Simulation summary

rutile iridium oxide (101)/orthorhombic AlInN₂ (110) [wurtzite (10-10)] stack by r2SCAN+rVV10 with HSE06 band edges (remark: this method failed a lab check: a barrier's change between two metals on one substrate) → n-type Schottky barrier 1.42 eV, p-type Schottky barrier 1.09 eV
cubic titanium nitride (100)/trigonal lithium hexafluorozirconate (10-10) junction by r2SCAN+rVV10 → smallest cross-interface atomic separation 2.28 Å, interface dipole potential step ΔV 0.370 eV
Fm-3m NaCl(110) on P63/mmc AgAlO2(10-10) by r2SCAN+rVV10 with HSE06 band edges → valence-band edge of NaCl above that of AgAlO₂ -2.52 eV, conduction-band edge of NaCl above that of AgAlO₂ 1.29 eV
silver niobate/sodium antimonate heterojunction, pseudomorphic on AgNbO₃(001) by a dielectric-dependent hybrid + SOC → valence-band edge of AgNbO₃ above that of NaSbO₃ 1.43 eV, theoretical band gap of AgNbO₃ 2.26 eV, theoretical band gap of NaSbO₃ 3.12 eV
zinc-blende beryllium telluride (110)/cubic silicon (110) junction, coincidence cell 3 by r2SCAN+rVV10 → work of separation W_sep 1.31 J m-2, smallest cross-interface atomic separation 2.23 Å, interface dipole potential step ΔV -0.566 eV
trigonal BNiTa [P-3m1] by r2SCAN → volume 12 Å³ per atom
Sr-terminated orthorhombic perovskite-structured strontium hafnate (010) with a platinum (001) overlayer by r2SCAN+rVV10 → interfacial distance 2.38 Å
hexagonal lead iodide (0001) [4H polytype]/rhombohedral Te₄O₉ (0001) junction by r2SCAN+rVV10 with HSE06 band edges → valence-band edge of PbI₂ above that of Te₄O₉ 0.950 eV, conduction-band edge of PbI₂ above that of Te₄O₉ -0.472 eV